At the r2SCAN level, FeCoAl12 (Amm2) shows a reflectance (λ = 450 nm) of 65 %, a reflectance (λ = 550 nm) of 65 %, a reflectance (λ = 633 nm) of 67 % and a reflectance (λ = 650 nm) of 67 %.
According to r2SCAN+rVV10, trigonal CuAuBi intermetallic (P-3m1, trigonal) has a reflectance (λ = 450 nm) of 66 %, a reflectance (λ = 550 nm) of 71 %, a reflectance (λ = 633 nm) of 75 % and a reflectance (λ = 650 nm) of 75 %.
According to r2SCAN, hexagonal scandium nickel arsenide (Sc2NiAs2) (P63/mmc, hexagonal) has a reflectance (λ = 450 nm) of 42 %, a reflectance (λ = 550 nm) of 43 %, a reflectance (λ = 633 nm) of 40 % and a reflectance (λ = 650 nm) of 40 %.
According to r2SCAN, tetragonal La2IrPt3Al4 intermetallic (P-4m2, tetragonal) has a reflectance (λ = 450 nm) of 50 %, a reflectance (λ = 550 nm) of 53 %, a reflectance (λ = 633 nm) of 55 % and a reflectance (λ = 650 nm) of 56 %.
According to r2SCAN, Sr2AgIn6 (P-3m1) has a reflectance (λ = 450 nm) of 60 %, a reflectance (λ = 550 nm) of 63 %, a reflectance (λ = 633 nm) of 67 % and a reflectance (λ = 650 nm) of 67 %.
At the r2SCAN level, hexagonal Nb4C2SbAs (P-6m2, hexagonal) shows a reflectance (λ = 450 nm) of 48 %, a reflectance (λ = 550 nm) of 55 %, a reflectance (λ = 633 nm) of 56 % and a reflectance (λ = 650 nm) of 58 %.
At the r2SCAN level, cubic ScZrFe4 intermetallic (F-43m, cubic) shows a reflectance (λ = 450 nm) of 54 %, a reflectance (λ = 550 nm) of 57 %, a reflectance (λ = 633 nm) of 62 % and a reflectance (λ = 650 nm) of 62 %.
According to r2SCAN, Ni4GaGe3 (Pmc21) has a reflectance (λ = 450 nm) of 45 %, a reflectance (λ = 550 nm) of 52 %, a reflectance (λ = 633 nm) of 54 % and a reflectance (λ = 650 nm) of 54 %.
According to r2SCAN, tetragonal YSbS (I4/mmm, tetragonal) has a reflectance (λ = 450 nm) of 41 %, a reflectance (λ = 550 nm) of 35 %, a reflectance (λ = 633 nm) of 44 % and a reflectance (λ = 650 nm) of 48 %.
According to r2SCAN, cubic cobalt vanadium germanide (Co2VGe) (Fm-3m, cubic) has a reflectance (λ = 450 nm) of 65 %, a reflectance (λ = 550 nm) of 57 %, a reflectance (λ = 633 nm) of 48 % and a reflectance (λ = 650 nm) of 48 %.
At the r2SCAN level, monoclinic Cu2Zn7Ga2 intermetallic (C2/m, monoclinic) shows a reflectance (λ = 450 nm) of 80 %, a reflectance (λ = 550 nm) of 79 %, a reflectance (λ = 633 nm) of 77 % and a reflectance (λ = 650 nm) of 76 %.
According to r2SCAN, orthorhombic ordered SrMg2.5Zn2.5 (Pmmm, orthorhombic) has a reflectance (λ = 450 nm) of 66 %, a reflectance (λ = 550 nm) of 69 %, a reflectance (λ = 633 nm) of 72 % and a reflectance (λ = 650 nm) of 71 %.
At the r2SCAN level, monoclinic CuZn4 intermetallic (Cm, monoclinic) shows a reflectance (λ = 450 nm) of 66 %, a reflectance (λ = 550 nm) of 63 %, a reflectance (λ = 633 nm) of 74 % and a reflectance (λ = 650 nm) of 74 %.
According to r2SCAN+rVV10, tetragonal barium ruthenium gold nitride (Ba2RuAuN) (P4/mmm, tetragonal) has a reflectance (λ = 450 nm) of 34 %, a reflectance (λ = 550 nm) of 46 %, a reflectance (λ = 633 nm) of 52 % and a reflectance (λ = 650 nm) of 52 %.
At the r2SCAN level, cubic Laves phase YCo2 (Fd-3m) shows a reflectance (λ = 450 nm) of 52 %, a reflectance (λ = 550 nm) of 60 %, a reflectance (λ = 633 nm) of 56 % and a reflectance (λ = 650 nm) of 57 %.
According to r2SCAN, Y2Ir3ZnSi4 (P-4m2) has a reflectance (λ = 450 nm) of 39 %, a reflectance (λ = 550 nm) of 50 %, a reflectance (λ = 633 nm) of 58 % and a reflectance (λ = 650 nm) of 59 %.